Compound & Space group & Case & Functional & Remark & Result \\
\hline
SrNiSi3 (100) & I4mm, no. 107 & 6.2 Å thick & HSE06 & doubtful: it includes the strain energy of another functional's geometry & surface energy 1.01 J/m2 \\
ordered SnSe1.5Te0.5 & Pm, no. 6 & aluminum substitutional on tin (AlSn) (next to 5 Se and 1 Te), 1 in every 8 substituted & r2SCAN+rVV10 & - & substitutional energy -0.64 eV \\